Computed values

Task: estimate the revPBE+D3(BJ) result for trigonal Al4Se3S (P3m1, no. 156) ((0001)-plane biaxial strain: -1.5%).
Answer: theoretical VBM–CBM gap 1.2 eV

Task: estimate the HSE06 result for cubic TiSnPb2O6 (Fm-3m, no. 225) (pressure: 4.5 GPa).
Answer: theoretical VBM–CBM gap 4.3 eV

Q: What does HSE06 give for monoclinic Al2B3N5 (Cm, no. 8) ((001)-plane biaxial strain: -1.5%)?
A: The theoretical VBM–CBM gap is 3.8 eV.

Task: estimate the HSE06@PBE result for monoclinic W4S5Se3 (Pm, no. 6).
Answer: theoretical VBM–CBM gap 1.3 eV